* ZnO, Cu_Zn-F_O complex, charge 0, atom: O with 3 Zn at 1.93 to 1.94 Å and 1 Cu at 2.18 Å, 2.2 Å from the defect: r²SCAN ΔSCF (remark: such values missed their lab check) O 1s core-level shift relative to the perfect crystal -0.62 eV, initial-state term of ΔEB(O 1s) (defective minus perfect crystal) -0.48 eV, ΔEB(O 1s) due to final-state effects (vs. the pristine host) -0.14 eV
* InGaZnO4 in a low-density amorphous state at 4.75 g/cm³, O atom (neighbours Ga at 1.81 Å (which has 4 O), In at 2.12 Å (6 O), In at 2.15 Å (6 O); 1.58 Å from the defect) at an O vacancy (charge +2; the missing O was bonded to 3 In and 1 Ga; nearest metals In at 2.0 Å, Ga at 2.2 Å, In at 2.4 Å, In at 2.8 Å and Zn at 3.5 Å): LAK ΔSCF on r²SCAN geometries (remark: not checked against measurements; a learned potential made the glass; without the cell's charged background, about 0.2 eV higher per unit of positive charge) XPS chemical shift ΔEb of the O 1s level relative to its mean in the defect-free film -0.26 eV
* rutile SnO2 (P42/mnm), Al on Sn's site, charge -1, atom: O with 1 Al at 1.95 Å and 2 Sn at 2.04 to 2.06 Å, 2.0 Å from the defect: PBEsol ΔSCF on r²SCAN geometries (remark: such values missed their lab check) O 1s core-level shift relative to the perfect crystal -0.68 eV
* amorphous Al2O3 film on amorphous SiO2, O atom (bonded to 1 Si at 1.73 Å and 2 Al at 1.83 to 1.85 Å; 4.2 Å from the defect's centre; 1.3 Å into the amorphous Al2O3 from the interface) at an O vacancy with added H (charge -1; 1.2 Å into the amorphous Al2O3 from the interface) in a stack: r²SCAN ΔSCF on HSE06 geometries (remark: atoms' shifts narrowly missed their lab check; one small model of the interface; atoms move off their sites) O 1s core-level shift with respect to the mean binding energy in the interior of a-Al2O3 without the defect -0.47 eV
* bare Ir(111) slab, O atom (in O3Ru; bonded to Ru) of reacted RuO4 (split into O3Ru (on Ir) and O (on Ir)), 0.98 nm⁻² coverage: RPBE ΔSCF on r²SCAN+rVV10 geometries (remark: not checked against measurements; other products may be lower) O 1s binding energy plus the adsorbate-free surface's work function minus the 1s binding energy of O bonded to Ru in gaseous RuO4 -4.40 eV
* amorphous Al2O3 film on amorphous InGaZn4O7, O atom (bonded to 3 Zn at 1.91 to 2.06 Å and 1 In at 2.15 Å; 4.7 Å from the defect's centre; 2.8 Å into the amorphous InGaZn4O7 from the interface) at Si on Zn's site with added H (charge +1; 2.6 Å into the amorphous InGaZn4O7 from the interface) in a stack: r²SCAN ΔSCF on HSE06 geometries (remark: atoms' shifts narrowly missed their lab check; one small model of the interface; includes a wider rearrangement of the stack) O 1s core-level shift with respect to the mean binding energy in the interior of a-InGaZn4O7 without the defect -0.09 eV
* alpha-quartz SiO2 (P3221), Ge on Si's site next to interstitial O, charge -2, atom: O with 1 Si at 1.67 Å and 1 Ge at 1.86 Å, part of the defect: HSE06 ΔSCF on r²SCAN geometries (remark: such values missed their lab check) O 1s core-level shift relative to the perfect crystal -4.55 eV
* HfO2/SiO2 on Si(001), mean line of the regular O atoms inside the amorphous SiO2 on the channel's lower face in a stack: HSE06 ΔSCF (remark: one small model of the interface; includes this model's interface dipole) O 1s binding energy shift with respect to the average peak position within the amorphous SiO2 on the upper surface of the channel 0.06 eV
* amorphous Ga2O3, O atom (neighbours Ga at 1.84 Å (which has 4 O), Ga at 1.90 Å (5 O), Ga at 1.91 Å (3 O); 3.06 Å from the defect) at an O vacancy (charge 0; the missing O was bonded to 3 Ga; nearest metals Ga at 1.5 Å, Ga at 1.7 Å, Ga at 2.2 Å, Ga at 3.3 Å and Ga at 3.5 Å): LAK ΔSCF on r²SCAN geometries (remark: not checked against measurements; a learned potential made the glass) XPS chemical shift ΔEb of the O 1s level relative to its mean in the defect-free film 0.01 eV
* tetragonal ZrSiO4 (I41/amd, no. 141), v_O-v_O complex, charge 0, atom: O with 1 Si at 1.64 Å and 2 Zr at 2.14 to 2.21 Å, 2.4 Å from the defect: HSE06 ΔSCF on r²SCAN geometries (remark: such values missed their lab check) O 1s core-level shift relative to the perfect crystal 0.11 eV
* amorphous InGaZnO_x (In/Ga/Zn molar ratio 3/1/1), O atom (of a hydroxyl; neighbours In at 2.13 Å (which has 6 O), In at 2.18 Å (6 O), In at 2.25 Å (6 O); H at 0.975 Å; 0.98 Å from the defect) at interstitial H (charge +1; as a hydroxyl; nearest metals In at 2.4 Å, In at 2.5 Å, In at 2.6 Å, Ga at 3.1 Å and In at 3.1 Å): LAK ΔSCF on r²SCAN geometries (remark: a learned potential made the glass; without the cell's charged background, about 0.2 eV higher per unit of positive charge) XPS chemical shift ΔEb of the O 1s level relative to its mean in the defect-free film 2.19 eV
* amorphous Al2O3 on amorphous InGaZnO4, O atom (bonded to 1 Ga at 1.81 Å, 1 Zn at 1.88 Å and 1 In at 2.16 Å; 1.7 Å into the amorphous InGaZnO4 from the interface) in a stack: r²SCAN ΔSCF on HSE06 geometries (remark: atoms' shifts narrowly missed their lab check; one small model of the interface) ΔBE(O 1s) vs. the amorphous InGaZnO4 interior mean -0.64 eV
* a-SiO2-coated a-InGaZnO4 (model structure 2), O atom (bonded to 2 Si at 1.67 to 1.73 Å and 1 In at 2.26 Å; 5.1 Å from the defect's centre; 1.8 Å into the amorphous SiO2 from the interface) at an O vacancy (charge 0; 0.4 Å into the amorphous SiO2 from the interface) in a stack: r²SCAN ΔSCF on HSE06 geometries (remark: atoms' shifts narrowly missed their lab check; one small model of the interface; includes a wider rearrangement of the stack; includes this model's interface dipole) O 1s core-level shift with respect to the mean binding energy in the interior of a-InGaZnO4 without the defect 2.32 eV
* O-enriched TiN(001)/monoclinic HfO2(010)/TiN(001) heterostructure (O excess of 3.7 nm⁻²), O atom (bonded to 3 Hf at 2.08 to 2.27 Å; 2.3 Å from the defect's centre; 4.7 Å into the monoclinic HfO2(010) from the electrode's outer plane) at an O vacancy (4.3 Å into the monoclinic HfO2(010) from the electrode's outer plane) in a stack: LAK ΔSCF on r²SCAN geometries (remark: atoms' shifts narrowly missed their lab check; one small model of the interface; includes a wider rearrangement of the stack) ΔBE (O 1s, same atom, with defect minus without) -0.04 eV
* amorphous In-Ga-Zn oxide (In:Ga:Zn = 4:2:3), O atom (neighbours In at 2.05 Å (which has 4 O), In at 2.07 Å (6 O), In at 2.10 Å (5 O); 2.6 Å from the defect) at an O vacancy (charge 0; the missing O was bonded to 1 In, 1 Ga and 1 Zn; nearest metals Ga at 1.5 Å, Zn at 1.6 Å, In at 2.1 Å, In at 3.2 Å and In at 3.4 Å): HSE06 ΔSCF on r²SCAN geometries (remark: not checked against measurements; a learned potential made the glass) XPS chemical shift ΔEb of the O 1s level relative to its mean in the defect-free film -0.03 eV
* O-precovered Ru(0001) (0.25 ML, hcp sites, 2×2), O atom (bonded to C, and to Ru of the surface) of intact adsorbed EtCOOH, 0.99 nm⁻² coverage: PBEsol ΔSCF on r²SCAN+rVV10 geometries (remark: not checked against measurements) core-level O 1s binding-energy shift (relative to O bonded to C in gaseous EtCOOH, after adding the adsorbate-free surface's work function) -0.67 eV
* amorphous InGaZnO_x (In/Ga/Zn molar ratio 2/1/1), O atom (neighbours Zn at 1.86 Å (which has 4 O), In at 2.09 Å (5 O), In at 2.11 Å (6 O); 3.68 Å from the defect) at interstitial H (charge -1; as H on metal; nearest metals In at 1.8 Å, Ga at 2.4 Å, In at 2.6 Å, In at 3.2 Å and Zn at 3.4 Å): LAK ΔSCF on r²SCAN geometries (remark: not checked against measurements; a learned potential made the glass; usually not the lowest form at this charge; includes a lasting rearrangement of the glass; without the cell's charged background, about 0.2 eV higher per unit of positive charge) XPS chemical shift ΔEb of the O 1s level relative to its mean in the defect-free film -0.54 eV
* HfO2 (monoclinic, (001) orientation) on SiO2 (amorphous), O atom (bonded to 1 Si at 1.63 Å and 2 Hf at 2.02 to 2.35 Å; 3.3 Å from the defect's centre; at the interface) at an O vacancy (charge -1; spin moment 1 μB; 0.2 Å into the monoclinic HfO2 from the interface) in a stack: HSE06 ΔSCF (remark: atoms' shifts narrowly missed their lab check; one small model of the interface; the mean of any spin-split line) ΔBE (O 1s, same atom, with defect minus without) -0.35 eV
* orthorhombic Hf0.5Zr0.5O2(100) on amorphous SiO2, O atom (bonded to 3 Si at 1.80 to 1.86 Å; 4.7 Å from the defect's centre; 4.7 Å into the amorphous SiO2 from the interface) at an O vacancy (charge +2; 4.6 Å into the amorphous SiO2 from the interface) in a stack: PBEsol ΔSCF on HSE06 geometries (remark: atoms' shifts narrowly missed their lab check; one small model of the interface; the alloy is an ordered stand-in; atoms move off their sites; includes this model's interface dipole; not converged with the cell's size) core-level O 1s binding-energy shift (relative to the mean line inside the orthorhombic Hf0.5Zr0.5O2 without the defect) 4.24 eV, initial-state part of the O 1s shift (relative to the mean line inside the orthorhombic Hf0.5Zr0.5O2 without the defect) 3.14 eV
* amorphous In-Ga-Zn oxide (In:Ga:Zn = 4:1:1), O atom (neighbours In at 2.03 Å (which has 4 O), In at 2.14 Å (4 O), In at 2.17 Å (6 O); 2.0 Å from the defect) at an O vacancy (charge +2; the missing O was bonded to 4 In; nearest metals In at 2.2 Å, In at 2.2 Å, In at 2.7 Å, In at 3.4 Å and In at 3.7 Å): r²SCAN ΔSCF (remark: not checked against measurements; a learned potential made the glass; includes a lasting rearrangement of the glass; without the cell's charged background, about 0.2 eV higher per unit of positive charge) XPS chemical shift ΔEb of the O 1s level relative to its mean in the defect-free film 0.19 eV
* amorphous In-Ga-Zn oxide (In:Ga:Zn = 2:3:1), O atom (neighbours Zn at 1.97 Å (which has 4 O), Zn at 2.05 Å (6 O), In at 2.08 Å (6 O), In at 2.09 Å (5 O)), defect-free, quenched sample 1: LAK ΔSCF on r²SCAN geometries (remark: not checked against measurements; a learned potential made the glass) XPS chemical shift ΔEb of the O 1s level relative to its mean in the defect-free film -0.57 eV
* SiO2 on Si(110), O atom (bonded to 2 Si at 1.62 to 1.66 Å with an angle of 142°; 3.3 Å from the defect's centre; 0.9 Å into the amorphous SiO2 from the interface) at a Si dangling bond (backed by three Si, a centre of the Pb family) (charge 0; spin moment 1 μB; 0.8 Å into the Si from the interface) in a stack: PBEsol ΔSCF on HSE06 geometries (remark: atoms' shifts narrowly missed their lab check; one small model of the interface; the mean of any spin-split line) O 1s core-level shift with respect to the mean binding energy in the interior of a-SiO2 without the defect -0.92 eV
* amorphous InGaZnO_x (In/Ga/Zn molar ratio 10/1/1), O atom (neighbours In at 2.11 Å (which has 5 O), In at 2.12 Å (6 O), In at 2.14 Å (6 O); 2.59 Å from the defect) at interstitial H (charge -1; as H on metal; nearest metals Zn at 1.8 Å, In at 2.0 Å, In at 2.1 Å, Zn at 3.2 Å and In at 3.3 Å): r²SCAN ΔSCF (remark: not checked against measurements; a learned potential made the glass; usually not the lowest form at this charge; without the cell's charged background, about 0.2 eV higher per unit of positive charge) XPS chemical shift ΔEb of the O 1s level relative to its mean in the defect-free film -0.75 eV
* SiO2 on 4H-SiC(0001) and (000-1), O atom (bonded to 1 C at 1.45 Å and 1 Si at 1.69 Å with an angle of 118°; 4.1 Å from the defect's centre; 0.5 Å into the amorphous SiO2 from the interface at the C face (000-1) of 4H-SiC) at an O vacancy (charge +2; 1.7 Å into the amorphous SiO2 from the interface at the C face (000-1) of 4H-SiC) in a stack: PBEsol ΔSCF on HSE06 geometries (remark: atoms' shifts narrowly missed their lab check; one small model of the interface) ΔBE (O 1s, same atom, with defect minus without) 0.87 eV, initial-state term of ΔEB(O 1s) relative to the same atom in the defect-free model 0.88 eV, final-state relaxation contribution to the O 1s BE shift vs. the same atom with no defect -0.01 eV
* amino-functionalized (001) facet of monoclinic-phase HfO2, carrying 3.8 NH2 bridges and 3.8 OH bridges per nm², O atom (in C5H7O2; bonded to C, and to 2 Hf of the surface) of reacted acetylacetone (enol) (split into C5H7O2 (on Hf) and H (on N)), 0.95 nm⁻² coverage: PBEsol ΔSCF on r²SCAN+rVV10 geometries (remark: not checked against measurements; the surface is metastable, as it has a lower form; other products may be lower) chemical shift ΔEb of the O 1s photoelectron line against C-bonded O in acetylacetone vapour -0.68 eV
* amorphous HfO2 sandwiched between TaN(001) electrodes, O atom (bonded to 5 Hf at 2.24 to 2.70 Å; 4.3 Å into the amorphous HfO2 from the electrode's outer plane) in a stack: LAK ΔSCF on r²SCAN geometries (remark: atoms' shifts narrowly missed their lab check; one small model of the interface; the shift's zero is unsure by a few tenths of an eV) O 1s CLS vs. mean BE in a-HfO2 at 3–5.5 Å from the metal -0.07 eV
* amorphous In-Ga-Zn oxide (In:Ga:Zn = 1:3:2), O atom (neighbours Ga at 1.85 Å (which has 4 O), Ga at 1.90 Å (4 O), Zn at 2.19 Å (5 O), Ga at 2.26 Å (5 O); 3.11 Å from the defect) at an O vacancy holding one H (charge -1; as H on metal; the missing O was bonded to 1 Ga and 3 Zn; nearest metals Ga at 1.6 Å, Zn at 1.6 Å, Ga at 2.0 Å, Ga at 3.2 Å and Ga at 3.3 Å): HSE06 ΔSCF on r²SCAN geometries (remark: not checked against measurements; a learned potential made the glass; it may ionize in a larger cell; metals trap two of the electrons, and in HSE06 such forms are almost never as stable as charge +1; without the cell's charged background, about 0.2 eV higher per unit of positive charge) XPS chemical shift ΔEb of the O 1s level relative to its mean in the defect-free film -0.05 eV
* amorphous In-Zn mixed oxide with a molar In-to-Zn ratio of 5:1, O atom (neighbours In at 2.10 Å (which has 5 O), In at 2.13 Å (5 O), In at 2.14 Å (5 O), Zn at 2.41 Å (5 O); 2.88 Å from the defect) at an O vacancy holding one H (charge +1; as H on metal; the missing O was bonded to 4 In; nearest metals In at 2.0 Å, In at 2.2 Å, In at 2.8 Å, In at 3.0 Å and In at 3.6 Å): HSE06 ΔSCF on r²SCAN geometries (remark: not checked against measurements; a learned potential made the glass; without the cell's charged background, about 0.2 eV higher per unit of positive charge) XPS chemical shift ΔEb of the O 1s level relative to its mean in the defect-free film 0.15 eV
* amorphous In-Zn mixed oxide with a molar In-to-Zn ratio of 1:3, O atom (of a hydroxyl; neighbours Zn at 2.16 Å (which has 4 O), In at 2.25 Å (5 O), Zn at 2.26 Å (5 O); H at 0.974 Å; 0.97 Å from the defect) at interstitial H (charge +1; as a hydroxyl; nearest metals Zn at 2.2 Å, Zn at 2.3 Å, In at 2.7 Å, In at 2.8 Å and Zn at 2.9 Å): LAK ΔSCF on r²SCAN geometries (remark: a learned potential made the glass; without the cell's charged background, about 0.2 eV higher per unit of positive charge) XPS chemical shift ΔEb of the O 1s level relative to its mean in the defect-free film 1.69 eV
* pristine NiAl(110), O atom (bonded to H and C) of intact adsorbed acetic acid, 1.08 nm⁻² coverage: r²SCAN ΔSCF on r²SCAN+rVV10 geometries (remark: not checked against measurements; at best metastable, as a reacted form is lower) oxygen 1s binding energy plus the work function of the adsorbate-free surface, relative to the 1s binding energy of oxygen bonded to hydrogen and carbon in AcOH vapor -1.63 eV, initial-state part of the O 1s shift (relative to O bonded to H and C in gaseous AcOH, after adding the adsorbate-free surface's work function) 1.61 eV, final-state (screening) part of the O 1s shift (relative to O bonded to H and C in gaseous AcOH, after adding the adsorbate-free surface's work function) -3.24 eV
* am-Al2O3 with a surface F concentration of 7.2 at./nm², O atom (bonded to C) of intact adsorbed CO, 0.90 nm⁻² coverage: PBEsol ΔSCF on r²SCAN+rVV10 geometries (remark: not checked against measurements; one small patch, and a learned potential made the glass; the surface is metastable, as it has a lower form; less sure, as electrons probably drifted into a level that the hole pulls down) ΔBE(O 1s) vs. O bonded to C in CO(g) -0.16 eV
* amorphous InGaZnO_x (In/Ga/Zn molar ratio 3/1/2), O atom (of a hydroxyl; neighbours Zn at 1.99 Å (which has 5 O), In at 2.21 Å (6 O), In at 2.45 Å (6 O); H at 0.967 Å; 0.97 Å from the defect) at interstitial H (charge +1; as a hydroxyl; nearest metals Zn at 2.5 Å, Ga at 2.5 Å, In at 2.6 Å, In at 2.8 Å and In at 2.9 Å): LAK ΔSCF on r²SCAN geometries (remark: a learned potential made the glass; without the cell's charged background, about 0.2 eV higher per unit of positive charge) XPS chemical shift ΔEb of the O 1s level relative to its mean in the defect-free film 1.79 eV